Simulation summary

- LiTl3In2I6 (C2/m): r²SCAN+rVV10 electrons per atom (filled shells, Tl 6s) 2.0, band centre from the valence band top (filled shells, Tl 6s) -4.70 eV, electrons per atom (filled shells, Tl 6p) 1.0, electrons per atom (filled shells, In 5s) 1.9, band centre from the valence band top (filled shells, In 5s) -2.83 eV, electrons per atom (filled shells, In 5p) 1.0
- Ca₂GaSnN (P2₁/m): r2SCAN colour CIELAB (L*) 68, colour CIELAB (a*) 0.00, colour CIELAB (b*) -3, colour CIELAB (C*) 3
- EuHf(AsO₄)₂ (C2): r2SCAN electrons per atom (filled shells, As 4s) 0.5, band centre from the valence band top (filled shells, As 4s) -12.64 eV, electrons per atom (filled shells, As 4p) 1.1, band centre from the valence band top (filled shells, As 4p) -8.99 eV, electrons per atom (filled shells, O 2p) 4.7, band centre from the valence band top (filled shells, O 2p) -6.51 eV
- MgGa₂Cl₈ (C2/c): r²SCAN+rVV10 hole mass (at 9° from the normal to the bc plane) 3.9 m_e, hole mass (at 9° from c) 8.9 m_e, hole mass (along b) 9.8 m_e
- C₇H₁₄CuN₄S₂ (P2₁): r²SCAN+rVV10 elastic constant (C11) 23.9 GPa, elastic constant (C12) 9.7 GPa, elastic constant (C13) 8.4 GPa, elastic constant (C22) 19.4 GPa, elastic constant (C23) 9.6 GPa, elastic constant (C33) 25.7 GPa
- TiTaMn₂ (P4/mmm): r2SCAN interband ε2 (3 eV) 30, interband ε2 (5 eV) 18
- Tl2O3 (R-3c): r2SCAN sunlight absorbed by an opaque piece 78 %, daylight through a 10 nm film 70 %, width of hyperbolic range 0.00 eV, mean interband ε2 from 800 to 2500 nm 2.5
- YCoRh (Imma): r2SCAN magnetisation 0.41 T, spin polarisation at Fermi level -45 %
- Ba₃O₂Br₂ (C2/m): r²SCAN+rVV10 electron mass (along b) 0.47 m_e, electron mass (at 17° from c) 1.3 m_e, electron mass (at 17° from the normal to the bc plane) 2.6 m_e
- Mg₂Al₃B₁₀ (P6/mmm): r2SCAN elastic constant (C11) 584 GPa, elastic constant (C12) 82.1 GPa, elastic constant (C13) -20.6 GPa, elastic constant (C33) 436 GPa, elastic constant (C44) 40.0 GPa
- C₅H₈BF₃N₂ (P2₁/m): r²SCAN+rVV10 electrons per atom (filled shells, N 2p) 3.0, band centre from the valence band top (filled shells, N 2p) -5.63 eV, electrons per atom (filled shells, F 2p) 5.6, band centre from the valence band top (filled shells, F 2p) -4.45 eV
- CdAl4As4Se (R3m): r2SCAN elastic constant (C11) 126 GPa, elastic constant (C12) 43.9 GPa, elastic constant (C13) 37.9 GPa, elastic constant (C33) 143 GPa, elastic constant (C44) 30.9 GPa, elastic constant (C14) -10.7 GPa
- Ni₂RuInB (P4/mmm): r2SCAN reflectance (450 nm) 44 %, reflectance (550 nm) 53 %, reflectance (633 nm) 57 %, reflectance (650 nm) 59 %
- Mg₂RuGa₆ (P3̄m1): r2SCAN formation energy -0.18 eV per atom
- Sc₃Zr₂Fe₂ (C2/m): r2SCAN plasma frequency 1.81 eV, rms Fermi velocity 1.73 ×10⁵ m/s, resistivity times mean free path 28.8 ×10⁻¹⁶ Ω m², lowest plasma frequency 1.49 eV, highest plasma frequency 2.15 eV, resistivity times mean free path along best axis 21.2 ×10⁻¹⁶ Ω m²
- AgAsOSe (P2₁): r2SCAN mean Bader charge (Ag) 0.33 e, mean Bader charge (As) 1.42 e, mean Bader charge (O) -1.22 e, mean Bader charge (Se) -0.53 e